DFT results

According to RPBE ΔSCF on r²SCAN+rVV10 geometries, a surface Ir atom (bonded to 9 Ir, and to C and Co of the adsorbate; 0.2 Å above the adsorbate-free surface's top heavy atom; one of 2 alike) beside the adsorbed product of the step CoCp(CO)2 → Co(C5H5)(CO)* + CO* on clean Ir(111) (at a coverage of 0.98/nm²) (remark: its lab check passed, but had no case like this; the product may have lower forms) has a binding energy of the Ir 4f7/2 photoemission line (zero at the Fermi level, calibrated using one measured line) of 60.43 eV and a binding energy offset of the iridium 4f7/2 photoemission peak from the substrate's own peak of -0.38 eV.